[r²SCAN+rVV10] bare Al(111), C atom (bonded to 2 C and O, and to Al of the surface) of intact adsorbed hexafluoroacetylacetone (enol), coverage 0.91 per nm²: shortest bond length C-C = 1.48 Å, longest bond length C-C = 1.52 Å, bond length C-O = 1.50 Å, bond length C-Al (to the surface) = 2.16 Å, height above the adsorbate-free surface's top heavy atom = 2.4 Å